DFT results

Calculations on V2O3F3 (#1) with r2SCAN+U yield a bulk modulus B_0 of 33 GPa.

Calculations on FeRh12Pt3 (#123) with r²SCAN yield a density of states at the Fermi energy including spin-orbit interaction of 1.28 per eV per atom and an atomization energy per atom with SOC of 5.24 eV/atom.

With r²SCAN, we obtain for Fr3IrF6 (#12) an electron effective mass m* of 0.40 m₀.

Calculations on ordered Ba2Sr0.75Ca0.25WO6 (#2) with r²SCAN yield an effective mass of holes at 9° to the a-axis of 3.6 m₀, an effective mass of holes at 7° to the ab-plane normal of 10 m₀ and a hole effective mass at 7° from the b axis of 12 m₀.